At the LC-ωPBE-D3(BJ)/SMD//B3LYP-D4 level, the aqueous cleavage of the Ge-Ge bond of GeH2(OH)-GeH3 (a cluster model of germanium) by HF (3 further explicit waters, etchant at 1 mol/L, associative path) (remark: this method missed its lab check; in ωB97M-V/SMD it lies below a neighboring minimum, so is no barrier from that side) shows a relative free energy of TS3 (2 H transfers, 25 °C, isolated reactants = 0) of 150.3 kJ mol⁻¹. According to r2SCAN+rVV10, the reaction H(g) + H* → H2(g) (abstraction by a radical) at a surface Si atom on H-passivated Si(001)-(2×1) with −3.0% biaxial in-plane strain (2.22 nm² simulation cell) (remark: this method missed its lab check on barriers; no saddle was found) has an E_a (relative to the path's starting point) of 0.00 eV and an overall barrier height, largest energy difference between any state and a later, higher one, counting desorption of 0.03 eV. According to GGA-PBEsol, wurtzite ZnO with Li on 25% of the cation sites and Ga on 25% of the cation sites (stress-free, one quasi-random Zn24Li12Ga12O48 cell, single domain) (remark: not checked against measurements) has an elastic stiffness C11 of 160 GPa, an elastic stiffness C12 of 82 GPa, an elastic stiffness C13 of 73 GPa, an elastic stiffness C33 of 168 GPa and an elastic stiffness C44 of 37 GPa. According to transition-state theory on HSE06-D3(BJ)//r2SCAN+rVV10, the reaction SiH4(g) → SiH3* + H* (dissociative adsorption) at the two atoms of one dimer (bare Si and bare Si) on clean Si(001)-2×1 with a single Ga atom at the nearest non-bonded equivalent surface site (2.36 nm² simulation cell) (remark: r2SCAN+rVV10 missed its lab check on barriers) has a base-10 logarithm of the rate constant (s⁻¹) at 800 °C, with the adsorbed state as the initial state of 10.4 and a base-10 logarithm of the rate constant (s⁻¹) at 1000 °C, with the adsorbed state as the initial state of 10.7. At the DD-RSH-CAM level, a substitutional Hf impurity at the B site in h-BN [P63/mmc, No. 194] (remark: this method missed its lab check on levels) shows a ZPL energy for hole capture by the 0 charge state of 4.60 eV, an E_rel (h⁺ capture at q = 0) of 0.94 eV, an average vibrational quantum for hole capture by a center of charge 0 of 111 meV, a lower bound on the Huang–Rhys factor S for hole capture in charge state 0 of 8.4, a crossing-point barrier for nonradiative multiphonon hole capture by the center in charge state 0 of 3.59 eV and a luminescence band maximum for radiative capture of a hole by the defect with charge 0 of 3.67 eV. At the rev-vdW-DF2 level, CH3CNCH3 adsorbed on Ru(10-11) shows a net atoms-in-molecules (AIM) charge of the adsorbate of -0.48 e, a ΔWF on adsorption, 0.93 nm² per adsorbate of -0.83 eV and an upper end of the adsorbate's harmonic vibrational spectrum of 3035 cm-1. At the LC-ωPBE-D3(BJ)/SMD//B3LYP-D4 with no outer waters level, the complex formation equilibrium [Ru(H2O)6]³⁺ + C10H8N2 ⇄ [Ru(C10H8N2)(H2O)4]³⁺ + 2 H2O in aqueous medium (ligand, in any protonation state: 2,2′-bipyridine) (remark: the same calculation in ωB97M-V/SMD missed its lab check; the method's mean absolute error on like measurements is 8.8 log units) shows a binding constant expressed as log10 K at 25 °C of 28.6. At the rev-vdW-DF2 level, Ru_3 cluster on α-cristobalite SiO2(101) with 4.9 single silanols per nm² (most favorable adsorption geometry found, cluster unreacted with the surface) (remark: the same calculation in r2SCAN+rVV10 missed its lab check; may include a change of the surface itself; rests on an intact structure that is metastable against reacting with the surface; a cluster changed between flat and heaped in this method; the flat form isn't level) shows a binding energy per atom relative to isolated adatoms (positive = bound) of 2.23 eV, a binding energy of one atom to the rest of the adsorbed cluster, relative to an isolated adatom (positive if bound) of 3.52 eV, a formation energy per atom relative to the bulk metal of 4.06 eV and a binding energy per atom relative to free atoms (positive = bound) of 3.10 eV.